Simulation summary

Crystal & System & Theory & Remark & Result \\
\hline
otherwise clean InN(11-20) & reaction NH2* → NH* + H* (decomposition of an adsorbed fragment; the group's H moves to a surface N atom that is three or more bonds from its site, and its N atom bonds to a surface In atom that is two bonds from its site) at two bonded surface atoms (In-NH2 and N-H), 1.40 nm² cell & transition-state theory on r²SCAN+rVV10 & this method missed its lab check on barriers & log10 of the rate constant in s⁻¹ at 400 °C 5.4; log10 of the rate constant in s⁻¹ at 550 °C 6.7; log10 of the rate constant in s⁻¹ at 700 °C 7.5 \\
β-Si$_{3}$N$_{4}$(0001), surface coverage 6.0 NH$_{2}$ nm⁻² and 6.0 NH nm⁻² & reaction N-H* + VCl4 → N-VCl3* + HCl (first ligand exchange), 1.50 nm² cell & transition-state theory on rev-vdW-DF2//r²SCAN+rVV10 & r2SCAN+rVV10 missed its lab check on barriers; a lower path may exist & log k (base 10, s⁻¹) referenced to the adsorbed state, T = 300 °C 6.2; log k (base 10, s⁻¹) referenced to the adsorbed state, T = 400 °C 7.2 \\
bare TiN(100) facet & reaction NH3 → NH2* + H* (dissociative adsorption), 1.16 nm² cell & transition-state theory on RPBE//r²SCAN+rVV10 & r2SCAN+rVV10 missed its lab check on barriers; its electronic state is in doubt & log k (base 10, s⁻¹) referenced to the adsorbed state, T = 400 °C 4.8 \\
Si(100)-(2×1), with one OH and one H on each dimer, and every OH on the same side of the row & reaction O-H* + O-SiH2(NEt2)* → (O)2SiH2* + HNEt2 (later ligand exchange; following O-H* + SiH2(NEt2)2 → O-SiH2(NEt2)* + HNEt2; the grafted Si is bonded to one O of the surface), 1.18 nm² cell & transition-state theory on HSE06-D3(BJ)//r²SCAN+rVV10 with a ωB97M-V cluster correction & r2SCAN+rVV10 missed its lab check on barriers; may be largely strain & log₁₀(k/s⁻¹) for barrier crossing at 100 °C 1.0; log₁₀(k/s⁻¹) for barrier crossing at 200 °C 3.4; log₁₀(k/s⁻¹) for barrier crossing at 300 °C 5.0; log₁₀(k/s⁻¹) for barrier crossing at 400 °C 6.1 \\
hydroxylated hexagonal La2O3(0001), with 10.0 OH per nm² & reaction O-TiCl3* + H2O → O-TiCl2(OH)* + HCl (co-reactant's ligand exchange; following O-H* + TiCl4 → O-TiCl3* + HCl; the grafted Ti is bonded to one O and two OH of the surface), 1.20 nm² cell & transition-state theory on RPBE//r²SCAN+rVV10 & r2SCAN+rVV10 missed its lab check on barriers; the barrier may be largely the molecule's release from another site & log k (base 10, s⁻¹) referenced to the adsorbed state, T = 400 °C 8.0 \\
α-cristobalite SiO2(101) with 4.9 single silanols per nm² & reaction O-WCl4* + H2S → O-WCl3(SH)* + HCl (co-reactant's ligand exchange; following O-H* + WCl5 → O-WCl4* + HCl; the grafted W is bonded to one O and one OH of the surface), 1.63 nm² cell & transition-state theory on r²SCAN+rVV10 & this method missed its lab check on barriers; the products lie above the transition state; the saddle may be that of another motion & log k (base 10, s⁻¹) referenced to the adsorbed state, T = 400 °C 7.7 \\
GaAs(110) with adsorbed OH (one per top Ga) and H (one per top As) & reaction O-H* + Si2Cl6 → O-Si(SiCl3)Cl2* + HCl (first ligand exchange; SiCl3 = trichlorosilyl), 1.35 nm² cell & transition-state theory on ωB97M-V//r²SCAN+rVV10 & r2SCAN+rVV10 missed its lab check on barriers; a lower path may exist & log k (base 10, s⁻¹) referenced to the adsorbed state, T = 400 °C 12.2 \\
otherwise H-covered Si(001)-2×1 & reaction F* + H* → HF(g) (recombinative desorption) at facing atoms of two dimer rows (Ge-F and Ge-H), 2.36 nm² cell & transition-state theory on r²SCAN+rVV10 & this method missed its lab check on barriers; a state with two lone dangling bonds may have a lower, spin-polarized form & log₁₀(k/s⁻¹) for barrier crossing at 400 °C -1.8; log₁₀(k/s⁻¹) for barrier crossing at 600 °C 1.7; log₁₀(k/s⁻¹) for barrier crossing at 800 °C 3.9; log₁₀(k/s⁻¹) for barrier crossing at 1000 °C 5.4 \\
hydroxylated rutile SnO$_{2}$(110) with 4.7 terminal and 4.7 bridging OH groups per nm² & reaction O-InCl2* + H2O → O-InCl(OH)* + HCl (co-reactant's ligand exchange; following O-H* + InCl3 → O-InCl2* + HCl; the grafted In is bonded to one O and one OH of the surface), 1.29 nm² cell & transition-state theory on rev-vdW-DF2//r²SCAN+rVV10 & r2SCAN+rVV10 missed its lab check on barriers; sensitive to the slab's thickness; the products lie above the transition state & log k (base 10, s⁻¹) referenced to the adsorbed state, T = 300 °C 4.3; log k (base 10, s⁻¹) referenced to the adsorbed state, T = 400 °C 5.6 \\
amorphous Ta$_{2}$O$_{5}$ surface bearing 4.7 OH groups per nm² & reaction O-AlEt2* + H2O → O-AlEt(OH)* + C2H6 (co-reactant's ligand exchange; following O-H* + AlEt3 → O-AlEt2* + C2H6; the grafted Al is bonded to one O and one OH of the surface), 1.27 nm² cell & transition-state theory on rev-vdW-DF2//r²SCAN+rVV10 & r2SCAN+rVV10 missed its lab check on barriers; a lower path may exist; one patch of a glass that a learned potential made & log k (base 10, s⁻¹) referenced to the adsorbed state, T = 300 °C 5.6; log k (base 10, s⁻¹) referenced to the adsorbed state, T = 400 °C 6.7 \\
hydroxylated α-phase Al$_{2}$O$_{3}$(0001) at 15.3 bridging OH per nm² & reaction O-H* + Pt(acac)2 → O-Pt(acac)* + Hacac (first ligand exchange), 1.37 nm² cell & transition-state theory on rev-vdW-DF2//r²SCAN+rVV10 & r2SCAN+rVV10 missed its lab check on barriers & decadic logarithm of the unimolecular rate constant (s⁻¹) for reaction of the adsorbed complex at 100 °C -13.7; decadic logarithm of the unimolecular rate constant (s⁻¹) for reaction of the adsorbed complex at 200 °C -8.0; decadic logarithm of the unimolecular rate constant (s⁻¹) for reaction of the adsorbed complex at 300 °C -4.3; decadic logarithm of the unimolecular rate constant (s⁻¹) for reaction of the adsorbed complex at 400 °C -1.7 \\
bare GaP (001) slab with a mixed-dimer 2×4 reconstruction & reaction Ga(C2H5)3(g) → Ga(C2H5)2* + C2H5* (dissociative adsorption; Ga(C2H5)2 goes to the P atom and C2H5 to the Ga atom) at the two atoms of one dimer (bare Ga and bare P), 2.36 nm² cell & transition-state theory on ωB97M-V//r²SCAN+rVV10 & r2SCAN+rVV10 missed its lab check on barriers & log k (base 10, s⁻¹) referenced to the adsorbed state, T = 400 °C 9.3; log k (base 10, s⁻¹) referenced to the adsorbed state, T = 550 °C 10.0; log k (base 10, s⁻¹) referenced to the adsorbed state, T = 700 °C 10.5 \\